Calculations on an O atom (bonded to 4 Zn; 3.34 Å from the defect) at an O vacancy holding two H (charge 0; as two H on metals; the missing O was bonded to 4 Zn; nearest metals Zn at 1.6 Å, Zn at 2.1 Å, Zn at 2.1 Å, Zn at 2.7 Å and Zn at 3.5 Å) in amorphous oxide of Ga and Zn in the atomic ratio 1:5 with LAK on r2SCAN geometries (remark: such values missed their lab check; a learned potential made the glass; includes a lasting rearrangement of the glass) yield a C_Q(¹⁷O) of -1.74 MHz.